A surface Co atom (bonded to 9 Co, and to 2 C and Ru of the adsorbate; 0.3 Å above the adsorbate-free surface's top heavy atom) beside intact adsorbed RuCp2 on bare Co(0001) (coverage 1.19 per nm²) was studied in r²SCAN+rVV10 (remark: partly dissociated, with a bond stretched by over 18%; at best metastable, as a reacted form is lower), where its min. Co-Co bond distance equals 2.44 angstrom, its maximum bond distance r_max(Co–Co) equals 2.62 angstrom, its min. Co-C bond length (C in adsorbate) equals 2.21 angstrom, its longest Co–C(ads) bond length equals 2.33 angstrom and its interatomic distance of the Co-Ru bond (substrate to adsorbate) equals 2.50 angstrom.